Computed values

formula  space group  method  spectral reflectance R(λ) at 450 nm [%]  spectral reflectance R(λ) at 550 nm [%]  spectral reflectance R(λ) at 633 nm [%]  spectral reflectance R(λ) at 650 nm [%]
CaPdZn₄  F-43m  r2SCAN  58  68  68  68